Simulation summary

RPBE//rev-vdW-DF2 predicts that SiBrN(CH3)2* on Si-terminated HfSi(210) (cell axes b < c < a) (remark: the same calculation in rev-vdW-DF2 missed its lab check) has a ΔE_form against gas-phase CH4, NH3, SiH4, HBr and H2 of 0.89 eV.

HSE06 hybrid DFT predicts that interstitial Cl in amorphous InGaZnO4 of low density (5.53 g/cm³) (at a site where it rests at charge -1 as a chloride ion, with Cl bonded to Zn at 2.23 Å, Zn at 2.44 Å, Fermi level at the conduction band minimum, against ½Cl2) (remark: a learned potential made the glass; not checked against measurements; one site in one model) has an energy of formation for charge state -1 of -1.42 eV.